DFT results

the study of adsorption in HSE06+D4 (starting from r2SCAN's structures) predicts that the (130) surface of Hf4BN2 [Cmcm] has a hydrogen adsorption energy E_ads at the HSE06-D4 level of -1.63 eV. the study of adsorption in HSE06+D4 (starting from r2SCAN's structures) predicts that ordered Mg0.25Zn0.75Se(102) surface [I-42m, No. 121] has a hydrogen adsorption energy E_ads at the HSE06-D4 level of 1.89 eV. the study of adsorption in HSE06+D4 (starting from r2SCAN's structures) gives vanadium aluminum carbide MAX phase(0001) surface a hydrogen adsorption energy E_ads at the HSE06-D4 level of -1.34 eV. the study of adsorption in HSE06+D4 (starting from r2SCAN's structures) predicts that TiZr5N6(131) surface [C2/m, No. 12] has a hydrogen adsorption energy E_ads at the HSE06-D4 level of -0.32 eV, a sulfur adsorption energy E_ads at the HSE06-D4 level of -1.93 eV and a HSE06+D4 adsorption energy difference (H minus S) of 1.61 eV. the study of adsorption in HSE06+D4 (starting from r2SCAN's structures) gives MgY2Te4(100) surface [Fd-3m, No. 227] (slab: large) (remark: at this coverage) a hydrogen adsorption energy E_ads at the HSE06-D4 level of 0.65 eV. the study of adsorption in HSE06+D4 (starting from r2SCAN's structures) predicts that B2 GaNi(110) surface [Pm-3m, No. 221] has a hydrogen adsorption energy E_ads at the HSE06-D4 level of -0.27 eV, a nitrogen adsorption energy E_ads at the HSE06-D4 level of 1.16 eV and a HSE06+D4 adsorption energy difference (H minus N) of -1.43 eV. the study of adsorption in HSE06+D4 (starting from r2SCAN's structures) gives BiYBa2O6(11-20) surface [R-3, No. 148] a hydrogen adsorption energy E_ads at the HSE06-D4 level of -2.13 eV. the study of adsorption in HSE06+D4 (starting from r2SCAN's structures) gives Ni4LiGe2(100) surface [P4_2/mnm, No. 136] a hydrogen adsorption energy E_ads at the HSE06-D4 level of -0.79 eV, an E_ads of CH3 (HSE06+D4) of 0.15 eV and a hydrogen adsorption energy minus CH3 adsorption energy from HSE06 with the D4 dispersion correction of -0.94 eV. the study of adsorption in HSE06+D4 (starting from r2SCAN's structures) gives Zn2Te3O8(001) surface [C2/c, No. 15] a hydrogen adsorption energy E_ads at the HSE06-D4 level of 0.54 eV. the study of adsorption in HSE06+D4 (starting from r2SCAN's structures) predicts that Au6Pd(10-17) surface [R-3m, No. 166] has a hydrogen adsorption energy E_ads at the HSE06-D4 level of -0.194 eV. the study of adsorption in HSE06+D4 (starting from r2SCAN's structures) gives the (131) surface of Mo5B6 [Cmmm] a hydrogen adsorption energy E_ads at the HSE06-D4 level of -0.47 eV. the study of adsorption in HSE06+D4 (starting from r2SCAN's structures) predicts that NiScB2(001) surface [Pnma, No. 62] has a hydrogen adsorption energy E_ads at the HSE06-D4 level of -0.67 eV, an E_ads of CO (HSE06+D4) of -2.48 eV and a hydrogen adsorption energy minus CO adsorption energy from HSE06 with the D4 dispersion correction of 1.81 eV. the study of adsorption in HSE06+D4 (starting from r2SCAN's structures) predicts that NbZr2C2(010) surface [C2/m, No. 12] has a hydrogen adsorption energy E_ads at the HSE06-D4 level of -1.17 eV. the study of adsorption in HSE06+D4 (starting from r2SCAN's structures) predicts that the (10-10) surface of NiAuIn2 [P-3m1] has a hydrogen adsorption energy E_ads at the HSE06-D4 level of -0.30 eV, an E_ads of CO (HSE06+D4) of -1.22 eV and a hydrogen adsorption energy minus CO adsorption energy from HSE06 with the D4 dispersion correction of 0.91 eV. the study of adsorption in HSE06+D4 (starting from r2SCAN's structures) predicts that Zn3SeS2(010) surface [Cc, No. 9] has a hydrogen adsorption energy E_ads at the HSE06-D4 level of 1.82 eV. the study of adsorption in HSE06+D4 (starting from r2SCAN+rVV10's structures) predicts that Al2GeTe(110) surface [I-42d, No. 122] has a hydrogen adsorption energy E_ads at the HSE06-D4 level of -0.09 eV. the study of adsorption in HSE06+D4 (starting from r2SCAN+rVV10's structures) predicts that the (001) surface of BaAg6Sn2 [P4/mmm] has a hydrogen adsorption energy E_ads at the HSE06-D4 level of 0.25 eV. the study of adsorption in HSE06+D4 (starting from r2SCAN's structures) gives the (310) surface of HfTi4N4 [I4/m] a hydrogen adsorption energy E_ads at the HSE06-D4 level of -0.815 eV. the study of adsorption in HSE06+D4 (starting from r2SCAN's structures) predicts that the (001) surface of CaZn2In [Pmma] has a hydrogen adsorption energy E_ads at the HSE06-D4 level of -0.26 eV, an E_ads of CO (HSE06+D4) of -0.49 eV and a hydrogen adsorption energy minus CO adsorption energy from HSE06 with the D4 dispersion correction of 0.23 eV. the study of adsorption in HSE06+D4 (starting from r2SCAN's structures) predicts that the (001) surface of potassium manganate (K2MnO4) [Pnma, No. 62] has a hydrogen adsorption energy E_ads at the HSE06-D4 level of -1.75 eV. the study of adsorption in HSE06+D4 (starting from r2SCAN's structures) predicts that Ti2Zr2C3(001) surface [C2/m, No. 12] has a hydrogen adsorption energy E_ads at the HSE06-D4 level of -1.60 eV, a nitrogen adsorption energy E_ads at the HSE06-D4 level of -2.72 eV and a HSE06+D4 adsorption energy difference (H minus N) of 1.12 eV. the study of adsorption in HSE06+D4 (starting from r2SCAN's structures) predicts that Zr4MgN5(001) surface [I4/m, No. 87] has a hydrogen adsorption energy E_ads at the HSE06-D4 level of -0.12 eV, a sulfur adsorption energy E_ads at the HSE06-D4 level of -1.16 eV and a HSE06+D4 adsorption energy difference (H minus S) of 1.04 eV. the study of adsorption in HSE06+D4 (starting from r2SCAN+rVV10's structures) predicts that the (110) surface of Al2SiTe [I-42d] has a hydrogen adsorption energy E_ads at the HSE06-D4 level of -0.17 eV. the study of adsorption in HSE06+D4 (starting from r2SCAN's structures) gives the (010) surface of Zr2Ni2Si3 [Cmcm] a hydrogen adsorption energy E_ads at the HSE06-D4 level of -0.11 eV, an E_ads of CO (HSE06+D4) of -1.48 eV and a hydrogen adsorption energy minus CO adsorption energy from HSE06 with the D4 dispersion correction of 1.37 eV. the study of adsorption in HSE06+D4 (starting from r2SCAN's structures) predicts that ordered Hf0.375Zr0.625N(01-12) surface [R-3m, No. 166] (remark: on one of two sides that nearly tie) has a hydrogen adsorption energy E_ads at the HSE06-D4 level of -0.44 eV, a nitrogen adsorption energy E_ads at the HSE06-D4 level of 0.41 eV and a HSE06+D4 adsorption energy difference (H minus N) of -0.86 eV. the study of adsorption in HSE06+D4 (starting from r2SCAN's structures) gives MoNb2Hf(112) surface [Immm, No. 71] a hydrogen adsorption energy E_ads at the HSE06-D4 level of -1.23 eV, a nitrogen adsorption energy E_ads at the HSE06-D4 level of -3.17 eV and a HSE06+D4 adsorption energy difference (H minus N) of 1.94 eV. the study of adsorption in HSE06+D4 (starting from r2SCAN's structures) predicts that Tc2VTi(110) surface [Fm-3m, No. 225] has a hydrogen adsorption energy E_ads at the HSE06-D4 level of -1.25 eV, an E_ads of OH (HSE06+D4) of -2.12 eV and a hydrogen adsorption energy minus OH adsorption energy from HSE06 with the D4 dispersion correction of 0.87 eV. the study of adsorption in HSE06+D4 (starting from r2SCAN's structures) predicts that GaPdHf(11-21) surface [P-62m, No. 189] has a hydrogen adsorption energy E_ads at the HSE06-D4 level of -1.10 eV. the study of adsorption in HSE06+D4 (starting from r2SCAN's structures) gives the (10-11) surface of HfZr [P-6m2] (remark: on one of two sides that nearly tie) a hydrogen adsorption energy E_ads at the HSE06-D4 level of -1.32 eV. the study of adsorption in HSE06+D4 (starting from r2SCAN's structures) predicts that Al5Ru6Nb(001) surface [Immm, No. 71] has a hydrogen adsorption energy E_ads at the HSE06-D4 level of -1.01 eV, an E_ads of CO (HSE06+D4) of -2.44 eV and a hydrogen adsorption energy minus CO adsorption energy from HSE06 with the D4 dispersion correction of 1.42 eV. the study of adsorption in HSE06+D4 (starting from r2SCAN's structures) gives Sn3Zr5S(11-22) surface [P6_3/mcm, No. 193] a hydrogen adsorption energy E_ads at the HSE06-D4 level of -1.31 eV, a nitrogen adsorption energy E_ads at the HSE06-D4 level of -2.63 eV and a HSE06+D4 adsorption energy difference (H minus N) of 1.32 eV. the study of adsorption in HSE06+D4 (starting from r2SCAN's structures) gives Ag2Pd6S(010) surface [Cmmm, No. 65] (slab: large) a hydrogen adsorption energy E_ads at the HSE06-D4 level of -0.81 eV.